Computed values

HfY5N6 in C2/m / DFT (PBEsol) (remark: without LO-TO splitting) / highest zone-center phonon frequency 567 cm-1
Al2CuAg2 in R3m / SevenNet-l3i5 (machine-learned potential) (remark: without LO-TO splitting) / highest zone-center phonon frequency 319 cm-1
PtSrBaSi in R3m / PET-MAD-S 1.6 (machine-learned potential) (remark: without LO-TO splitting) / highest zone-center phonon frequency 273 cm-1
AuPdPtTi in I-4m2 / EAM (force field) (remark: without LO-TO splitting) / highest zone-center phonon frequency 233 cm-1